Calculated properties

## ZnInGaO4 [R3m], Ca on In's site
r2SCAN with HSE06 band edges results
remark: a further charge may be stable; this method missed its lab check
most positive thermodynamically stable charge state: 0.00 e
minimum stable charge q_min: -1 e

## α-quartz SiO₂(0001) at a coverage of 9.7 F nm⁻², etch step (*O)2SiF2 + HCl(g) → (*O)SiClF2 + *OH (HCl breaking the Si-O back bond), 1.44 nm² surface cell
RPBE//r2SCAN+rVV10 results
remark: r2SCAN+rVV10 missed its lab check on barriers
forward barrier from the adsorbed state: 1.58 eV
energy of the transition state with respect to the infinitely separated reactants: 1.67 eV
backward activation energy E_a,b: 0.69 eV
overall forward barrier (maximum energy rise between any two states in reaction order): 1.67 eV